Task: estimate the r²SCAN+rVV10 result for the etch step (*C)3Si(OH) + HCl(g) → (*C)3SiCl + H2O(g) (HCl replacing OH) on OH-covered 4H-SiC(0001) (one OH on each outermost Si) (simulation box with 0.98 nm² in-plane area) (remark: on the hexagonally stacked one of this polytype's two terraces; the saddle may be that of another motion).
Answer: ZPE correction to the activation energy from the adsorbed state 0.04 eV and ZPE correction to E_TS (referenced to the separated reactants) 0.10 eV

Task: estimate the HSE06-D3(BJ)//r²SCAN+rVV10 result for the reaction Ga(hfac)* + 2 F* → Ga vacancy + GaF2(hfac)(g) at a top Ga atom (originally bonded to 3 F and 2 O) on fluorinated β-Ga2O3(010), with 11.6 F per nm² (1.37 nm² cell) (remark: not checked against measurements; a state may be metastable; the surface is metastable, as it has a lower form).
Answer: energy required for desorption of the etch product 4.12 eV

Q: What does r2SCAN give for amorphous In-Sb oxide (In:Sb = 5:1) (remark: a learned potential made the glass; not checked against measurements)?
A: The share of linked metal-oxygen polyhedra that share a corner is 70 %, the share of linked metal-oxygen polyhedra that share an edge is 29 % and the share of linked metal-oxygen polyhedra that share a face is 1 %.

Task: estimate the r²SCAN with HSE06 band edges result for the Mo_i defect in bromellite (BeO) (under the most favourable growth conditions for the dopant, Δμ_Mo = 0 eV relative to the elemental phase) (remark: a lower state may be missing; an unsure finite-size correction; the guest may have taken a host atom's site; not checked against measurements).
Answer: E_f(q = +5, E_F = E_VBM) -2.86 eV and E_f(q = +4, E_F = E_VBM) -2.11 eV